Computed values

Calculations on CdCl₅NaTl₂ in Cmc2₁, No. 36 with r2SCAN+rVV10 yield a number of electrons in occupied 6s states per Tl atom of 1.9, a centre of gravity of the occupied Tl 6s states with respect to the top of the valence band of -3.16 eV, a number of electrons in occupied 6p states per Tl atom of 0.8, a number of electrons in occupied 4d states per Cd atom of 10, a centre of gravity of the occupied Cd 4d states with respect to the top of the valence band of -7.41 eV and a number of electrons in occupied 3p states per Cl atom of 5.6.

With DFT (r2SCAN), we obtain for Ru₃Zr₇ in P6₃mc, No. 186 a number of electrons in occupied 4d states per Zr atom of 3.0, a zirconium 4d band centre (filled states only, Fermi level at zero) of -1.91 eV, a number of electrons in occupied 4d states per Ru atom of 7.4 and a ruthenium 4d band centre (filled states only, Fermi level at zero) of -2.65 eV.

Calculations on B₂FeGeO₆ in P-1, No. 2 with r2SCAN+U yield a number of electrons in occupied 3d states per Fe atom of 6.2, a centre of gravity of the occupied Fe 3d states with respect to the top of the valence band of -3.22 eV, a number of electrons in occupied 4s states per Ge atom of 0.6, a centre of gravity of the occupied Ge 4s states with respect to the top of the valence band of -10.30 eV, a number of electrons in occupied 4p states per Ge atom of 1.0 and a centre of gravity of the occupied Ge 4p states with respect to the top of the valence band of -7.30 eV.

Calculations on Li6CoFe(CO3)2(PO4)2 in Pm with r2SCAN+U yield a number of electrons in occupied 3d states per Co atom of 7.2, a centre of gravity of the occupied Co 3d states with respect to the top of the valence band of -3.37 eV, a number of electrons in occupied 3d states per Fe atom of 6.2, a centre of gravity of the occupied Fe 3d states with respect to the top of the valence band of -3.20 eV, a number of electrons in occupied 2p states per C atom of 1.4 and a centre of gravity of the occupied C 2p states with respect to the top of the valence band of -7.46 eV.

With DFT (r2SCAN), we obtain for Ag₂CrO₄ in Fd-3m, No. 227 a number of electrons in occupied 4d states per Ag atom of 9.8, a centre of gravity of the occupied Ag 4d states with respect to the top of the valence band of -2.06 eV, a number of electrons in occupied 3d states per Cr atom of 3.9, a centre of gravity of the occupied Cr 3d states with respect to the top of the valence band of -4.58 eV, a number of electrons in occupied 2p states per O atom of 4.8 and a centre of gravity of the occupied O 2p states with respect to the top of the valence band of -3.58 eV.

With r2SCAN+rVV10, we obtain for Cl₃Hg₃P in P-3m1, No. 164 a number of electrons in occupied 5d states per Hg atom of 9.9, a centre of gravity of the occupied Hg 5d states with respect to the top of the valence band of -5.49 eV, a number of electrons in occupied 3p states per P atom of 4.1, a centre of gravity of the occupied P 3p states with respect to the top of the valence band of -2.00 eV, a number of electrons in occupied 3p states per Cl atom of 5.7 and a centre of gravity of the occupied Cl 3p states with respect to the top of the valence band of -1.82 eV.

Calculations on AcHSn in Cmcm, No. 63 with DFT (r2SCAN) yield a number of electrons in occupied 5p states per Sn atom of 2.7, a tin 5p band centre (filled states only, Fermi level at zero) of -2.83 eV, a number of electrons in occupied 1s states per H atom of 1.1 and a hydrogen 1s band centre (filled states only, Fermi level at zero) of -4.64 eV.

Calculations on Ac₃K₄O₈Pu in R-3m, No. 166 with r2SCAN+U yield a number of electrons in occupied 6d states per Pu atom of 1.2, a centre of gravity of the occupied Pu 6d states with respect to the top of the valence band of -3.59 eV, a number of electrons in occupied 5f states per Pu atom of 5.2, a centre of gravity of the occupied Pu 5f states with respect to the top of the valence band of -0.58 eV, a number of electrons in occupied 2p states per O atom of 4.8 and a centre of gravity of the occupied O 2p states with respect to the top of the valence band of -3.17 eV.

Calculations on InPtZn₂ in P6₃/mmc, No. 194 with DFT (r2SCAN) yield a number of electrons in occupied 5d states per Pt atom of 9.2, a platinum 5d band centre (filled states only, Fermi level at zero) of -3.73 eV, a number of electrons in occupied 3d states per Zn atom of 10, a zinc 3d band centre (filled states only, Fermi level at zero) of -7.55 eV, a number of electrons in occupied 5s states per In atom of 1.4 and an indium 5s band centre (filled states only, Fermi level at zero) of -6.25 eV.

With DFT (r2SCAN), we obtain for BiGaO₉Se₃ in P2₁2₁2₁, No. 19 a number of electrons in occupied 6s states per Bi atom of 1.8, a centre of gravity of the occupied Bi 6s states with respect to the top of the valence band of -8.03 eV, a number of electrons in occupied 6p states per Bi atom of 1.3, a centre of gravity of the occupied Bi 6p states with respect to the top of the valence band of -3.70 eV, a number of electrons in occupied 4s states per Ga atom of 0.5 and a centre of gravity of the occupied Ga 4s states with respect to the top of the valence band of -6.76 eV.

Calculations on Ti5CuZn4 in Pmma with DFT (r2SCAN) yield a number of electrons in occupied 3d states per Ti atom of 3.1, a titanium 3d band centre (filled states only, Fermi level at zero) of -1.54 eV, a number of electrons in occupied 3d states per Cu atom of 9.6, a copper 3d band centre (filled states only, Fermi level at zero) of -3.36 eV, a number of electrons in occupied 3d states per Zn atom of 9.9 and a zinc 3d band centre (filled states only, Fermi level at zero) of -7.38 eV.

Calculations on LaMnGe3 in I4mm with DFT (r2SCAN) yield a number of electrons in occupied 5d states per La atom of 2.1, a lanthanum 5d band centre (filled states only, Fermi level at zero) of -2.98 eV, a number of electrons in occupied 4f states per La atom of 0.2, a lanthanum 4f band centre (filled states only, Fermi level at zero) of -1.57 eV, a number of electrons in occupied 3d states per Mn atom of 5.8 and a manganese 3d band centre (filled states only, Fermi level at zero) of -2.52 eV.

With DFT (r2SCAN), we obtain for CrRe₂Se₄ in P1, No. 1 a number of electrons in occupied 3d states per Cr atom of 5.1, a centre of gravity of the occupied Cr 3d states with respect to the top of the valence band of -2.17 eV, a number of electrons in occupied 5d states per Re atom of 5.7, a centre of gravity of the occupied Re 5d states with respect to the top of the valence band of -3.26 eV, a number of electrons in occupied 4p states per Se atom of 4.4 and a centre of gravity of the occupied Se 4p states with respect to the top of the valence band of -3.57 eV.

With DFT (r2SCAN), we obtain for Ni₂Rh₂Zn₃ in C2/m, No. 12 a number of electrons in occupied 3d states per Ni atom of 9.0, a nickel 3d band centre (filled states only, Fermi level at zero) of -1.53 eV, a number of electrons in occupied 4d states per Rh atom of 8.7, a rhodium 4d band centre (filled states only, Fermi level at zero) of -2.31 eV, a number of electrons in occupied 3d states per Zn atom of 10 and a zinc 3d band centre (filled states only, Fermi level at zero) of -7.19 eV.

With DFT (r2SCAN), we obtain for Yb2GeS4 in P21/m a number of electrons in occupied 3p states per S atom of 4.6 and a centre of gravity of the occupied S 3p states with respect to the top of the valence band of -4.54 eV.

Calculations on Ba₄Cu₂O₉Sm₂ in P-4n2, No. 118 with r2SCAN+U yield a number of electrons in occupied 2p states per O atom of 5.2 and a centre of gravity of the occupied O 2p states with respect to the top of the valence band of -1.82 eV.